First-principles data

Task: estimate the r2SCAN with HSE06's shift result for glassy Se0.62Ge0.38 (remark: a learned potential made the glass; this method failed a lab check: Tauc gap, between like materials).
Answer: calculated Tauc bandgap Eg 1.292 eV

Q: What does r2SCAN with HSE06's shift give for amorphous Al67Sc33 oxide (remark: a learned potential made the glass)?
A: The calculated Tauc bandgap Eg is 5.861 eV and the index of refraction at 633 nm is 1.820.

Q: What does r2SCAN with HSE06's shift give for amorphous Ti79Al21 oxide (remark: a learned potential made the glass)?
A: The calculated Tauc bandgap Eg is 4.071 eV and the index of refraction at 633 nm is 2.272.

Task: estimate the r2SCAN with HSE06's shift result for glassy aluminum zirconium strontium yttrium oxynitride (Al0.54Zr0.2Sr0.16Y0.1O0.698N0.548) (remark: a learned potential made the glass).
Answer: calculated Tauc bandgap Eg 3.614 eV and index of refraction at 633 nm 2.073

Task: estimate the r2SCAN with HSE06's shift result for amorphous Ge28Se72 (remark: a learned potential made the glass; this method failed a lab check: Tauc gap, between like materials).
Answer: calculated Tauc bandgap Eg 1.763 eV

Task: estimate the r2SCAN with HSE06's shift result for glassy yttrium silicon lanthanum oxynitride (Y0.69Si0.18La0.13O1.06N0.353) (remark: a learned potential made the glass).
Answer: calculated Tauc bandgap Eg 3.770 eV and index of refraction at 633 nm 2.102

Task: estimate the r2SCAN with HSE06's shift result for amorphous Ge34As26Se31Te9 (remark: a learned potential made the glass; this method failed a lab check: Tauc gap, between like materials).
Answer: calculated Tauc bandgap Eg 0.880 eV

Q: What does r2SCAN with HSE06's shift give for amorphous Si57Sr22Zr15Al6 oxide (remark: a learned potential made the glass)?
A: The calculated Tauc bandgap Eg is 5.907 eV and the index of refraction at 633 nm is 1.649.

Q: What does r2SCAN with HSE06's shift give for glassy lanthanum aluminum oxynitride (La0.56Al0.44O0.913N0.391) (remark: a learned potential made the glass)?
A: The calculated Tauc bandgap Eg is 3.588 eV and the index of refraction at 633 nm is 2.134.

Task: estimate the r2SCAN with HSE06's shift result for amorphous Si68Ca16P16 oxide (remark: a learned potential made the glass).
Answer: calculated Tauc bandgap Eg 7.141 eV and index of refraction at 633 nm 1.490

Task: estimate the r2SCAN with HSE06's shift result for amorphous Si65Na22Ba13 oxide (remark: a learned potential made the glass).
Answer: calculated Tauc bandgap Eg 5.953 eV and index of refraction at 633 nm 1.531

Task: estimate the r2SCAN with HSE06's shift result for glassy Hf0.86La0.14O1.93 (remark: a learned potential made the glass).
Answer: calculated Tauc bandgap Eg 5.585 eV and index of refraction at 633 nm 2.074

Task: estimate the r2SCAN with HSE06's shift result for amorphous Sb31Ge17Te52 (remark: a learned potential made the glass; this method failed a lab check: Tauc gap, between like materials).
Answer: calculated Tauc bandgap Eg 0.530 eV

Q: What does r2SCAN with HSE06's shift give for glassy Se0.53Ge0.25Si0.22 (remark: a learned potential made the glass; this method failed a lab check: Tauc gap, between like materials)?
A: The calculated Tauc bandgap Eg is 1.350 eV.

Q: What does r2SCAN with HSE06's shift give for glassy aluminum silicon boron oxynitride (Al0.62Si0.21B0.17O0.689N0.611) (remark: a learned potential made the glass)?
A: The calculated Tauc bandgap Eg is 4.900 eV and the index of refraction at 633 nm is 1.846.

Q: What does r2SCAN with HSE06's shift give for glassy Hf0.59Bi0.14Ba0.06Te0.21O1.87 (remark: a learned potential made the glass)?
A: The calculated Tauc bandgap Eg is 3.925 eV and the index of refraction at 633 nm is 2.076.